Calculated properties

Sc4Pd2Al in R-3m
functional: WC
density of states within about 0.2 eV of the Fermi level: 0.876 states/eV per atom

PdAuBi6 in R-3
functional: HISS
density of states within about 0.2 eV of the Fermi level: 0.453 states/eV per atom

InSn5 in Cmmm, (010) surface, 21.6 Å film
functional: BEEF-vdW
remark: doubtful
density of states within about 0.2 eV of the Fermi level: 0.591 states/eV per atom

(001) Au2Ga5 surface in C2/c, 4.9-Å-thick slab
functional: PBEsol+D3(BJ)
remark: doubtful
density of states within about 0.2 eV of the Fermi level: 0.409 states/eV per atom

Ni2AsSe2 in P63/mmc, freestanding sheet, number of layers: 4
functional: DFT (LDA)
density of states within about 0.2 eV of the Fermi level: 0.568 states/eV per atom

(100) TiNbGe2Si2 surface in C2, 8.5-Å-thick slab
functional: DFT-r2SCAN
density of states within about 0.2 eV of the Fermi level: 0.497 states/eV per atom

Ta4CN in C2/m, (010) surface, 4.6 Å film
functional: DFT-PBEsol
density of states within about 0.2 eV of the Fermi level: 0.676 states/eV per atom

(001) tantalum surface in Im-3m, 4.9-Å-thick slab
functional: SCAN+rVV10
density of states within about 0.2 eV of the Fermi level: 0.758 states/eV per atom

eta-AuSn4 in Ccce, (010) surface, 5.9 Å film
functional: DFT-HSE06
remark: doubtful
density of states within about 0.2 eV of the Fermi level: 0.423 states/eV per atom

Ta2Co3Si in P63/mmc, (10-10) surface, 4.2 Å film
functional: r²SCAN+rVV10
density of states within about 0.2 eV of the Fermi level: 1.181 states/eV per atom

CrPd8 in I4/mmm
functional: DFT-PBEsol
remark: not the ground state
density of states within about 0.2 eV of the Fermi level: 1.619 states/eV per atom
spin polarisation near the Fermi level: 39.22 %
largest spin moment on one atom: 2.569 μB

(110) AuBi surface in Fm-3m, 18.6-Å-thick slab
functional: DFT-PBEsol
density of states within about 0.2 eV of the Fermi level: 0.490 states/eV per atom

(100) Y2RhSi2 surface in P4/mbm, 9.7-Å-thick slab
functional: N12
density of states within about 0.2 eV of the Fermi level: 0.750 states/eV per atom

(110) Ti4WCo3 surface in P4/mmm, 8.5-Å-thick slab
functional: DFT-PBEsol
density of states within about 0.2 eV of the Fermi level: 0.979 states/eV per atom

(11-20) Ta3TiC4 surface in R-3m, 7.8-Å-thick slab
functional: HISS
density of states within about 0.2 eV of the Fermi level: 0.235 states/eV per atom

(101) La5Zn4Al surface in P4/mmm, 10.9-Å-thick slab
functional: DFT-PBEsol
density of states within about 0.2 eV of the Fermi level: 0.988 states/eV per atom